samarium gold tin sulfide (Sm₃AuSnS₇) (P6₃, No. 173) by HSE06 (remark: 4f levels left out) => computed band gap 2.7 eV
IrBeSi (Pnma) by time-dependent r²SCAN => main peak of electron energy loss by TDDFT 23.0 eV
scandium titanium nitride (ScTi₃N₄) (I4/mmm, No. 139) by linear response in PBEsol => electron-phonon coupling λ 0.55
cadmium zinc telluride (Cd₃ZnTe₄) (C2, No. 5) by r²SCAN+rVV10 => magnetic moment 0.0 μB/atom
Mg2PdH2 (I4/mmm) by r²SCAN => formation energy -0.3 eV/atom
Ba₅O₄(OH)₂ (P-3m1, No. 164) by HSE06+D3 => volume 18 Å³/atom
scandium zirconium silicide (ScZrSi₂) (Amm2, No. 38) by r²SCAN => volume 18 Å³/atom
palladium scandium telluride (Pd₃Sc₂Te₃) (Imm2, No. 44) by r²SCAN, of the electrons alone, at long wavelengths => birefringence 0.111, refractive index 3.864
thorium gold phosphide (ThAu₂P₂) (I4₁/amd, No. 141) by r²SCAN => magnetic moment 0.0 μB/atom
strontium copper hydride (SrCuH) (Cmcm, No. 63), element: Cu by r²SCAN => mean screening shift of Cu 2p3/2 0.34 eV
KSb₅S₈ (Pc, No. 7) by r²SCAN+rVV10 => density 4.15 g/cm³, energy above competing phases -6 meV/atom, cohesive energy 3.31 eV/atom
YHCl (P4/nmm, No. 129) by r²SCAN+rVV10 (remark: the magnetic order is undecided) => magnetic moment 0.0 μB/atom
NaTlHPO₃ (C2, No. 5) by r²SCAN+rVV10 => volume 15 Å³/atom
Pt2InSb (P-6m2) by GGA-PBEsol => resistivity at 300 K 10 μΩ cm
TlGeSbO6 (P312) by r²SCAN => density 7.66 g/cm³, energy above competing phases 1 meV/atom, cohesive energy 4.27 eV/atom
RhBe₆ intermetallic (P-6m2, No. 187) by r²SCAN => density 4.26 g/cm³, energy above competing phases 46 meV/atom, states at Fermi level 0.18 per eV per atom